First-principles data

[DD-r2SCANH] LiOSeY in R3m, #160: calculated smallest direct gap = 3.753 eV
[HSE] AsCa2MgSb in Cmc2_1, #36: calculated smallest direct gap = 1.562 eV
[HSE] B4 MgSe, +1.5% strain applied along the [1-100] axis: calculated smallest direct gap = 3.582 eV, E(ε) − E(0) = 0.905 meV per atom, axial stress under uniaxial loading (tensile positive) = 0.734 GPa [measured: unstrained MgSe (zinc blende, F-43m): band gap = 4.05 eV (300 K)]
[HSE] delafossite CuO2Y in R-3m, #166, -2% strain applied along the [11-20] axis: calculated smallest direct gap = 4.017 eV
[sX-LDA] Ba2GeO4 in I4/mmm, #139: calculated smallest direct gap = 4.342 eV
[HSE] NbRhSi (niobium rhodium silicide) in F-43m, #216: calculated smallest direct gap = 1.506 eV
[TASK] HfSSe7Sn3 in P3m1, #156, (0001)-plane biaxial strain: -1.2%: calculated smallest direct gap = 1.660 eV
[GW (G₀W₀@PBE)] BaBrO6RbSr in R3m, #160, same cell size and shape as RbBaSrO6I: calculated smallest direct gap = 2.988 eV
[vdW-DF2] Ba4BrI4P in C2/m, #12, ε_biax = +1.6% in the (100) plane, all other strains zero: calculated smallest direct gap = 1.661 eV
[B1WC] PbSSeZn in P-6m2, #187: calculated smallest direct gap = 1.047 eV
[HSE] ordered In0.6Ga0.2Al0.2Sb in R3m, #160: calculated smallest direct gap = 0.336 eV, directionally averaged hole effective mass (harmonic mean) = 0.073 m₀
[AM05] ordered ZnS0.4Se0.2Te0.4 in R3m, #160, ε = +1.5% along [1-100], all other strain components zero: calculated smallest direct gap = 0.442 eV
[r²SCAN] Ca3S2Te in P-3m1, #164, (0001)-plane biaxial strain: -2.25%: calculated smallest direct gap = 2.270 eV
[M06-SX] 2H-SZn, +2.4% strain applied along the [11-20] axis: calculated smallest direct gap = 3.486 eV [measured: unstrained SZn (2H, P63mc): band gap = 3.91 eV (2 K, gap at Gamma)]
[HSE] ordered PbZn2S2.5Se0.5 in R3m, #160: calculated smallest direct gap = 1.544 eV
[WC] Na2InGaSe4 in I-4, at 1 GPa (remark: doubtful: it relaxed to a cell whose proportions differ from the given one's by over 8%): calculated smallest direct gap = 1.476 eV
[DFT-LDA] HfZrPtS6 (hafnium zirconium platinum sulfide) in P3m1, #156: calculated smallest direct gap = 1.133 eV
[HLE17] Ca2BiNbO6 (calcium bismuth niobium oxide) in R-3, #148: calculated smallest direct gap = 2.600 eV
[SOGGA11-X] Ba2AgSb (barium silver antimonide) in R3m, #160: calculated smallest direct gap = 2.422 eV
[evGW@r2SCAN] stannite CdCu2SiTe4 in I-42m, #121, (001)-plane biaxial strain: +1.5%: calculated smallest direct gap = 1.018 eV
[HSE] ScGaN2 in P3m1, -4.5% uniaxial strain along [1-100], other dimensions held: calculated smallest direct gap = 3.682 eV, E(ε) − E(0) = 23.14 meV per atom, axial stress under uniaxial loading (tensile positive) = -12.91 GPa
[HSE06+D3(BJ)] AuSeCl in P-1, on the lattice of AuSCl: calculated smallest direct gap = 1.357 eV
[r²SCAN] GeS2Sr in Pm, #6: calculated smallest direct gap = 1.058 eV
[HISS+SOC] AuBiOTe in P4/nmm, #129: calculated smallest direct gap = 0.440 eV